## Se4 Sn1 Zn2 in I$\bar{4}$2m
r2SCAN, for one domain at 0 K results
magnitude of the longitudinal piezoelectric coefficient d$_{33}$ along c: 0.0 pC/N

## Be1 O7 Si2 Sr2 in P$\bar{4}$2$_{1}$m
r2SCAN, for one domain at 0 K results
magnitude of the longitudinal piezoelectric coefficient d$_{33}$ along c: 0.0 pC/N